Computed values

When a Cl atom (in Cl3Ti; bonded to Ti, and to Ru of the surface; one of 2 alike) of reacted TiCl4 (split into Cl3Ti (on O and Ru) and Cl (on Ru)) on Ru(0001), with a quarter layer of O in hcp hollows (2×2) (coverage 0.99 per nm²) is calculated with RPBE ΔSCF on r2SCAN+rVV10 geometries (remark: its lab check passed, but had no case like this; other products may be lower), the Cl 2p3/2 core-level binding energy (CLBE, Fermi-level reference, aligned to one measured peak) is 198.27 eV.
We ran r2SCAN ΔSCF on r2SCAN+rVV10 geometries on a Cl atom (bonded to Al of the surface; accepting an H bond from F) of reacted HCl (split into Cl (on Al) and H (on F)) on AlN(0001) slab with three F adatoms per four first-layer Al atoms (coverage 1.00 per nm²) (remark: its lab check passed, but had no case like this; the slab has an unscreened polarization field; the slab's own field lowers the top's lines by roughly 0.55 eV against the substrate's; other products may be lower) and found that its Cl 2p3/2 XPS binding energy referred to the vacuum level of the surface before adsorption and calibrated to a single measured peak is 205.67 eV.
When a Cl atom (bonded to 3 Cu of the surface) of reacted POCl3 (split into Cl2OP (on Cu) and Cl (on Cu)) on clean (111) surface of copper (coverage 1.14 per nm²) is calculated with RPBE ΔSCF on r2SCAN+rVV10 geometries (remark: its lab check passed, but had no case like this; other products may be lower), the Cl 2p3/2 core-level binding energy (CLBE, Fermi-level reference, aligned to one measured peak) is 198.37 eV.
When a Cl atom (bonded to Al) of intact adsorbed AlCl3 on clean NiAl(110) surface (coverage 1.08 per nm²) is calculated with r2SCAN ΔSCF on r2SCAN+rVV10 geometries (remark: its lab check passed, but had no case like this), the Cl 2p3/2 core-level binding energy (CLBE, Fermi-level reference, aligned to one measured peak) is 198.51 eV.